- ordered Mg0.5Zn0.5Se (Pmn21), temperature: 300: Boltzmann equation in the hybrid HSE06 HSE06-BTE ⟨κ_l⟩ at 300 K 12.99 W/m-K, phonon thermal conductivity κ_ph in the direction where it is lowest, from the Boltzmann equation with HSE06 at 300 K 12.40 W/m-K, ratio of largest to smallest principal lattice thermal conductivity at 300 K from the phonon Boltzmann equation at the HSE06 level 1.13, HSE06-BTE average phonon linewidth normalized by frequency at 300 K 0.80 %, κ_C/(κ_P + κ_C) at 300 K (phonon BTE, HSE06) 1.00 %
- HgZn2S3 (Cc), temperature: 300: Boltzmann equation in the hybrid HSE06 HSE06-BTE ⟨κ_l⟩ at 300 K 3.16 W/m-K, phonon thermal conductivity κ_ph in the direction where it is lowest, from the Boltzmann equation with HSE06 at 300 K 2.81 W/m-K, ratio of largest to smallest principal lattice thermal conductivity at 300 K from the phonon Boltzmann equation at the HSE06 level 1.24, HSE06-BTE average phonon linewidth normalized by frequency at 300 K 1.94 %, κ_C/(κ_P + κ_C) at 300 K (phonon BTE, HSE06) 4.11 %